Computed values

## clean Mo(110), ordered monolayer of the phosphonic acid C6H6F9O3P (R-PO(OH)2 → RPO3H* + ½ H2, R = 1H,1H,2H,2H-perfluorohexyl), 2.86 molecules per nm², 1 per cell
rev-vdW-DF2 results
remark: this kind of calculation missed its lab check
monolayer height, measured from the uncoated surface's highest atom to the molecules' highest atom with H omitted: 9.3 Å

## polar orthorhombic (Pca21) ZrO2 with Ba on 9.38% of the cation sites and compensating vacancies on 4.69% of the O sites, stress-free, one quasi-random Zr29Ba3O61 cell, lowest unconstrained path found for polarization reversal in 32 formula units
r²SCAN+rVV10 results
remark: not checked against measurements; the polar phase is strongly distorted; the saddle is unconfirmed
ferroelectric switching barrier: 19.1 meV per formula unit

## α-cristobalite SiO2(101) surface with 4.9 single silanol groups per nm², Cl atom (in ClH3MoO3; bonded to Mo) of the adsorbed product of the step O-MoCl2(OH)2* + H2O → O-MoCl(OH)3* + HCl (earlier: MoCl5 binds at O-H and loses Cl as HCl, then H2O replaces the grafted group's Cl with OH, releasing HCl (twice)), coverage 0.61 per nm²
HSE06 ΔSCF on r²SCAN+rVV10 geometries results
remark: its lab check passed, but had no case like this; the product may have lower forms
Cl 2p3/2 binding energy (referenced to the vacuum level of the adsorbate-free surface, calibrated to one measured line): 204.09 eV

## BN (space group F-43m), in shear on (111) along [11-2], other stresses relaxed
RPBE results
remark: the same calculation in r2SCAN missed its lab check; the crystal gives way abruptly
theoretical shear strength at the first true-stress peak: 64.5 GPa

## GaAs:Ge (F-43m, N_Ge = 6.9×10²⁰ cm⁻³, 3.12% of Ga sites), periodic array of neutral dopants, at the undoped r2SCAN lattice, no spin-orbit coupling
LAK on r²SCAN geometries results
remark: not checked against measurements; one dopant per cell can't show mixed charge states
number of conduction-band electrons per donor: 1

## amorphous oxide of In and Ga in the atomic ratio 1:1, O atom (bonded to 1 In and 2 Ga; 3.91 Å from the defect) at interstitial H (charge -1; as a hydroxyl; nearest metals Ga at 2.4 Å, In at 2.6 Å, Ga at 2.9 Å, Ga at 3.0 Å and Ga at 3.1 Å)
HSE06 on r²SCAN geometries results
remark: such values missed their lab check; a learned potential made the glass; metals trap two of the electrons, and in HSE06 such forms are almost never as stable as charge +1; includes a lasting rearrangement of the glass
¹⁷O QCC (C_Q): 5.74 MHz

## Nb3Al (space group Pm-3n), Al-site Cl
LAK + defect scattering theory results
remark: not checked against measurements; the lattice has imaginary phonons in one or more functionals; may not be converged with the cell's size; may depend on the cell's size
specific residual resistivity (dilute limit): 56.7 μΩ cm per at.%

## the gas-phase dissociation GeFBr3⁻ → GeFBr2 + Br⁻
ωB97M-V//ωB97X-D3(BJ) results
remark: not checked against measurements
fragmentation energy at 0 K: 2.06 eV

## otherwise H-covered 4H-SiC(0001) with bilayer steps, reaction SiH2Cl* + H* → SiH2* + HCl(g) (elimination from an adsorbed fragment; the group's Cl leaves with the other site's H, and its Si atom bonds to that site) at an atom of a step's edge and a top atom bonded to it (C-SiH2Cl and Si-H), 2.62 nm² cell
RPBE//r²SCAN+rVV10 results
remark: not checked against measurements
desorption energy of the gaseous product: 0.02 eV

## freestanding HfO2 membrane with (011) faces and 8 cation layers, derived from the monoclinic P21/c polymorph, with 1 × (O replaced by NH) on each face per 37 Å² cell
r²SCAN+rVV10 results
remark: not checked against measurements
surface stress f along the 5.09 Å cell axis (f > 0 for tension): -1.06 N/m
surface stress perpendicular to the 5.09 Å cell edge (tensile positive): 2.51 N/m
absolute value of the shear surface stress τ_xy with x parallel to the 5.09 Å lattice vector: 0.84 N/m

## amorphous In2O3, In atom (neighbours O at 2.05, 2.10, 2.16 and 2.27 Å; nearest metal In at 3.13 Å; 2.23 Å from the defect) with the most spin in its sphere at an O vacancy (charge +1; the missing O was bonded to 4 In; nearest metals In at 1.9 Å, In at 2.2 Å, In at 2.3 Å, In at 2.6 Å and In at 3.6 Å)
HSE06 on r²SCAN geometries results
remark: a learned potential made the glass; it may ionize in a larger cell; this form is never the stable one in HSE06
local s spin magnetization inside the PAW sphere: 0.080 electrons
p contribution to the atom's net spin in its projector augmented-wave (PAW) sphere: 0.070 electrons
d-orbital spin population in the atom's PAW sphere: 0.005 electrons

## β-Ga2O3 (space group C2/m), Ga-site Ni, octahedral Ga site, charge -1, 2 unpaired electrons, no free-carrier scattering, 1e20 defects/cm³, averaged over directions
HSE06 (partly with r²SCAN force constants) + T-matrix and Boltzmann transport results
remark: the same calculation in r2SCAN missed its lab check on dopants that give free carriers; leaves out scattering by the defect's spin or reorientation
phonon thermal conductivity at 300 K with the defect's mass mismatch but unchanged force constants: 16.2 W m-1 K-1